First-principles data

reaction TiCpCl3* + Al(CH3)3* → Al(CH3)3Cl* + TiCpCl2* on Al-terminated Al3Ti(110) by rev-vdW-DF2 (remark: this method missed its lab check; only an estimate, as no saddle converged) -> barrier height from the separately adsorbed reactants 0.64 eV